According to DFT (r2SCAN), PdSrBaF6 (Aea2, no. 41) has a rms displacement at 298 K (Pd, a) of 0.100 Å, a rms displacement at 298 K (Pd, b) of 0.100 Å, a rms displacement at 298 K (Pd, c) of 0.084 Å, a rms displacement at 298 K (F, a) of 0.135 Å, a rms displacement at 298 K (F, b) of 0.134 Å and a rms displacement at 298 K (F, c) of 0.135 Å. According to DFT (r2SCAN), calcium magnesium tungstate (P2_1/c, no. 14) has a rms displacement at 298 K (W, a) of 0.056 Å, a rms displacement at 298 K (W, b) of 0.055 Å, a rms displacement at 298 K (W, c) of 0.055 Å, a rms displacement at 298 K (O, a) of 0.080 Å, a rms displacement at 298 K (O, b) of 0.079 Å and a rms displacement at 298 K (O, c) of 0.080 Å. According to r²SCAN+rVV10, GaBa3S4Cl (Pnma, no. 62) has a rms displacement at 298 K (S, a) of 0.120 Å, a rms displacement at 298 K (S, b) of 0.113 Å, a rms displacement at 298 K (S, c) of 0.119 Å, a rms displacement at 298 K (Cl, a) of 0.116 Å, a rms displacement at 298 K (Cl, b) of 0.149 Å and a rms displacement at 298 K (Cl, c) of 0.138 Å. According to DFT (r2SCAN), potassium metaplumbate (Pnma, no. 62) has a rms displacement at 298 K (K, a) of 0.136 Å, a rms displacement at 298 K (K, b) of 0.125 Å, a rms displacement at 298 K (K, c) of 0.137 Å, a rms displacement at 298 K (Pb, a) of 0.077 Å, a rms displacement at 298 K (Pb, b) of 0.099 Å and a rms displacement at 298 K (Pb, c) of 0.105 Å.